Computed values

At the HSE06+rVV10 on r2SCAN+rVV10 geometries level, one Al atom on free-standing monolayer GaS with one S vacancy in the upper face (remark: the same calculation in r2SCAN+rVV10 missed its lab check) shows an E$_{TS}$ − E$_{free}$ atom for penetration through the sheet of -0.11 eV and a transition-state energy of through-layer migration, adatom on the pristine layer as reference of 0.78 eV.

According to r2SCAN+rVV10, one Cr atom on free-standing monolayer 1T-TiS2 with two S vacancies, one in each face and as close as they can be (remark: this method missed its lab check; includes a lasting relaxation of the sheet; the empty opening is metastable) has an E$_{TS}$ − E$_{free}$ atom for penetration through the sheet of -1.59 eV, a relative energy of the pass-through transition state (zero: Cr atom in its bulk) of 2.16 eV and a transition-state energy of through-layer migration, adatom on the pristine layer as reference of 1.68 eV.

According to r2SCAN+rVV10, Ni (single atom) / free-standing pristine 1L 1T-PtS$_{2}$ (remark: this method missed its lab check; may not be converged) has an E$_{TS}$ − E$_{free}$ atom for penetration through the sheet of -0.73 eV and a relative energy of the pass-through transition state (zero: Ni atom in its bulk) of 4.12 eV.

According to RPBE on r2SCAN+rVV10 geometries, one Mo atom on free-standing monolayer 1H-MoTe2 with two Te vacancies, one in each face and as close as they can be (remark: the same calculation in r2SCAN+rVV10 missed its lab check; the top is a crossing of two electronic states) has an E$_{TS}$ − E$_{free}$ atom for penetration through the sheet of -3.22 eV and a transition-state energy of through-layer migration, adatom on the pristine layer as reference of -2.64 eV.

At the r2SCAN+rVV10 level, one W atom on free-standing monolayer 1H-WS2 with a vacancy of one W and three of its S neighbours (cut from the upper face) (remark: this method missed its lab check; the top is a crossing of two electronic states) shows an E$_{TS}$ − E$_{free}$ atom for penetration through the sheet of -8.39 eV, a relative energy of the pass-through transition state (zero: W atom in its bulk) of -0.03 eV and a transition-state energy of through-layer migration, adatom on the pristine layer as reference of -6.97 eV.

At the r2SCAN+rVV10 level, one Cu atom on suspended monolayer 1H-MoS$_{2}$ where the two S atoms of one column are both exchanged for O (remark: this method missed its lab check) shows an E$_{TS}$ − E$_{free}$ atom for penetration through the sheet of 2.23 eV, a relative energy of the pass-through transition state (zero: Cu atom in its bulk) of 6.37 eV and a transition-state energy of through-layer migration, adatom on the pristine layer as reference of 4.01 eV.

According to r2SCAN+rVV10 on rev-vdW-DF2 geometries, one Na atom on suspended single-layer 1H-NbS$_{2}$ with two vertically aligned S vacancies, one per face (remark: this method missed its lab check; noisy, as this method makes the sheet falsely magnetic) has an E$_{TS}$ − E$_{free}$ atom for penetration through the sheet of 0.12 eV and a transition-state energy of through-layer migration, adatom on the pristine layer as reference of 3.35 eV.

According to RPBE on r2SCAN+rVV10 geometries, one Bi atom on suspended graphene with a V2 defect whose 4 dangling-bond atoms are exchanged alternately for N and O (remark: the same calculation in r2SCAN+rVV10 missed its lab check; may not be converged; the highest hop lies on one face, not in the crossing) has an E$_{TS}$ − E$_{free}$ atom for penetration through the sheet of 1.66 eV and a transition-state energy of through-layer migration, adatom on the pristine layer as reference of 1.55 eV.

At the r2SCAN+rVV10 level, Ta (single atom) / free-standing pristine 1L 1T-SnS$_{2}$ (remark: this method missed its lab check; may not be converged) shows an E$_{TS}$ − E$_{free}$ atom for penetration through the sheet of -5.07 eV and a relative energy of the pass-through transition state (zero: Ta atom in its bulk) of 3.23 eV.

At the r2SCAN+rVV10 level, single Re atom on freestanding pristine monolayer WS$_{2}$ in the 1H phase (remark: this method missed its lab check; a second code binds it more weakly) shows an E$_{TS}$ − E$_{free}$ atom for penetration through the sheet of 1.00 eV.

At the rev-vdW-DF2 on r2SCAN+rVV10 geometries level, one In atom on suspended single-layer 1H-WSe$_{2}$ with two adjacent Se2 double vacancies, each an empty column (remark: the same calculation in r2SCAN+rVV10 missed its lab check; the highest hop lies on one face, not in the crossing) shows an E$_{TS}$ − E$_{free}$ atom for penetration through the sheet of -1.13 eV and a transition-state energy of through-layer migration, adatom on the pristine layer as reference of -0.42 eV.

According to r2SCAN+rVV10, one Ni atom on suspended single-layer 1H-MoSe$_{2}$ with two vertically aligned Se vacancies, one per face (remark: this method missed its lab check; the top is a crossing of two electronic states) has an E$_{TS}$ − E$_{free}$ atom for penetration through the sheet of -2.53 eV, a relative energy of the pass-through transition state (zero: Ni atom in its bulk) of 2.31 eV and a transition-state energy of through-layer migration, adatom on the pristine layer as reference of 0.31 eV.

According to rev-vdW-DF2 on r2SCAN+rVV10 geometries, Se/h-BN (one atom on a free-standing monolayer with a single N vacancy) (the relaxed defect's two sides differ, and one is called the upper) (remark: r2SCAN+rVV10 missed the one such barrier measured; partly strain, at r2SCAN+rVV10's lattice constant) has a TS energy for crossing the sheet (free-atom reference) of -1.38 eV and an energy relative to an adatom on the pristine sheet (at the transition state for passing through) of -0.71 eV.

At the RPBE on r2SCAN+rVV10 geometries level, single Cr atom on free-standing monolayer 1H-WS$_{2}$ with one S of the top layer substituted by O (remark: the same calculation in r2SCAN+rVV10 missed its lab check; the path crosses beside the opening) shows an E$_{TS}$ − E$_{free}$ atom for penetration through the sheet of 2.67 eV and a transition-state energy of through-layer migration, adatom on the pristine layer as reference of 3.21 eV.

According to rev-vdW-DF2 on r2SCAN+rVV10 geometries, Fe adatom on free-standing single-layer 1T-PtSe$_{2}$ with a V_Pt monovacancy (remark: the same calculation in r2SCAN+rVV10 missed its lab check; may not be converged; the atom pulls one of the sheet's from its place) has an E$_{TS}$ − E$_{free}$ atom for penetration through the sheet of -3.28 eV and a transition-state energy of through-layer migration, adatom on the pristine layer as reference of -1.06 eV.

According to rev-vdW-DF2 on r2SCAN+rVV10 geometries, Cu (single atom) / free-standing pristine 1L 1T-HfS$_{2}$ (remark: the same calculation in r2SCAN+rVV10 missed its lab check; may not be converged) has an E$_{TS}$ − E$_{free}$ atom for penetration through the sheet of -0.07 eV.

According to RPBE on r2SCAN+rVV10 geometries, one Fe atom on free-standing pristine monolayer 1H-WSe2 (remark: the same calculation in r2SCAN+rVV10 missed its lab check; the saddle is unconfirmed) has an E$_{TS}$ − E$_{free}$ atom for penetration through the sheet of 0.06 eV.

According to RPBE on r2SCAN+rVV10 geometries, K adatom on a free-standing 1T-HfSe$_{2}$ monolayer containing a single top-layer Se vacancy (remark: the same calculation in r2SCAN+rVV10 missed its lab check; may not be converged) has an E$_{TS}$ − E$_{free}$ atom for penetration through the sheet of 2.68 eV and a transition-state energy of through-layer migration, adatom on the pristine layer as reference of 4.87 eV.

At the r2SCAN+rVV10 level, lone Al adatom on a suspended 1H-MoS$_{2}$ sheet, one layer thick, with a 21.8° tilt boundary of pentagons and heptagons with S-S bonds (remark: this method missed its lab check; the highest hop lies on one face, not in the crossing) shows an E$_{TS}$ − E$_{free}$ atom for penetration through the sheet of -2.42 eV, a relative energy of the pass-through transition state (zero: Al atom in its bulk) of 1.31 eV and a transition-state energy of through-layer migration, adatom on the pristine layer as reference of -0.85 eV.

At the rev-vdW-DF2 on r2SCAN+rVV10 geometries level, isolated manganese atom on a free-standing hexagonal BN monolayer with a single nitrogen vacancy (remark: the same calculation in r2SCAN+rVV10 missed its lab check; the top is a crossing of two electronic states) shows an E$_{TS}$ − E$_{free}$ atom for penetration through the sheet of -0.20 eV and a transition-state energy of through-layer migration, adatom on the pristine layer as reference of -0.04 eV.

At the HSE06+rVV10 on r2SCAN+rVV10 geometries level, one Ni atom on free-standing monolayer h-BN with a single B vacancy, at 6% biaxial tension (remark: the same calculation in r2SCAN+rVV10 missed its lab check; the top is a crossing of two electronic states) shows an E$_{TS}$ − E$_{free}$ atom for penetration through the sheet of -7.56 eV and a transition-state energy of through-layer migration, adatom on the pristine layer as reference of -6.98 eV.

According to RPBE on r2SCAN+rVV10 geometries, single In atom on freestanding 1T-TiS$_{2}$ monolayer with two S vacancies at nearest sites on opposite faces (remark: the same calculation in r2SCAN+rVV10 missed its lab check; includes a lasting relaxation of the sheet; the empty opening is metastable) has an E$_{TS}$ − E$_{free}$ atom for penetration through the sheet of -0.53 eV and a transition-state energy of through-layer migration, adatom on the pristine layer as reference of 1.85 eV.

At the HSE06+rVV10 on r2SCAN+rVV10 geometries level, single Cr atom on freestanding 1T-PtS$_{2}$ monolayer with two S vacancies at nearest sites on opposite faces (remark: the same calculation in r2SCAN+rVV10 missed its lab check; may not be converged; the empty opening is metastable; the highest hop lies on one face, not in the crossing) shows an E$_{TS}$ − E$_{free}$ atom for penetration through the sheet of -3.01 eV and a transition-state energy of through-layer migration, adatom on the pristine layer as reference of -1.34 eV.

According to rev-vdW-DF2 on r2SCAN+rVV10 geometries, one Cr atom on free-standing monolayer 1H-MoS2 with O in place of both S atoms of one column (remark: the same calculation in r2SCAN+rVV10 missed its lab check; the path crosses beside the opening) has an E$_{TS}$ − E$_{free}$ atom for penetration through the sheet of 0.49 eV and a transition-state energy of through-layer migration, adatom on the pristine layer as reference of 1.87 eV.

At the RPBE on r2SCAN+rVV10 geometries level, Sc adatom on a free-standing 1T-ZrS$_{2}$ monolayer containing a single top-layer S vacancy (remark: the same calculation in r2SCAN+rVV10 missed its lab check; may not be converged) shows an E$_{TS}$ − E$_{free}$ atom for penetration through the sheet of -2.48 eV and a transition-state energy of through-layer migration, adatom on the pristine layer as reference of 1.92 eV.

According to r2SCAN+rVV10, single Hf atom on freestanding 1T-PtS$_{2}$ monolayer with two S vacancies at nearest sites on opposite faces (remark: this method missed its lab check; may not be converged; the empty opening is metastable) has an E$_{TS}$ − E$_{free}$ atom for penetration through the sheet of -7.93 eV, a relative energy of the pass-through transition state (zero: Hf atom in its bulk) of -1.24 eV and a transition-state energy of through-layer migration, adatom on the pristine layer as reference of -2.10 eV.

According to r2SCAN+rVV10, Mo adatom on free-standing single-layer 1T-PtSe$_{2}$ with a V_Pt monovacancy (remark: this method missed its lab check) has an E$_{TS}$ − E$_{free}$ atom for penetration through the sheet of -2.86 eV, a relative energy of the pass-through transition state (zero: Mo atom in its bulk) of 3.13 eV and a transition-state energy of through-layer migration, adatom on the pristine layer as reference of -1.25 eV.

According to RPBE on r2SCAN+rVV10 geometries, single W atom on free-standing monolayer 1H-WSe$_{2}$ with one Se of the top layer substituted by O (remark: the same calculation in r2SCAN+rVV10 missed its lab check; the top is a crossing of two electronic states) has an E$_{TS}$ − E$_{free}$ atom for penetration through the sheet of -0.37 eV and a transition-state energy of through-layer migration, adatom on the pristine layer as reference of 0.22 eV.

At the rev-vdW-DF2 on r2SCAN+rVV10 geometries level, single sodium atom on free-standing graphene with a C monovacancy under a 2% biaxial tensile strain (remark: the same calculation in r2SCAN+rVV10 missed its lab check; the saddle is unconfirmed) shows an E$_{TS}$ − E$_{free}$ atom for penetration through the sheet of 2.89 eV.

At the RPBE on r2SCAN+rVV10 geometries level, single Nb atom on freestanding pristine monolayer WSe$_{2}$ in the 1H phase (remark: the same calculation in r2SCAN+rVV10 missed its lab check) shows an E$_{TS}$ − E$_{free}$ atom for penetration through the sheet of -0.48 eV.

According to RPBE on r2SCAN+rVV10 geometries, single Ta atom on freestanding 1T-PtS$_{2}$ monolayer with two S vacancies at nearest sites on opposite faces (remark: the same calculation in r2SCAN+rVV10 missed its lab check; may not be converged; the empty opening is metastable) has an E$_{TS}$ − E$_{free}$ atom for penetration through the sheet of -5.58 eV.

According to HSE06+rVV10 on r2SCAN+rVV10 geometries, lone tantalum atom on a free-standing one-layer 1H-WS$_{2}$ membrane with a top-side S vacancy dimer (remark: the same calculation in r2SCAN+rVV10 missed its lab check; the highest hop lies on one face, not in the crossing) has an E$_{TS}$ − E$_{free}$ atom for penetration through the sheet of -2.14 eV and a transition-state energy of through-layer migration, adatom on the pristine layer as reference of 0.03 eV.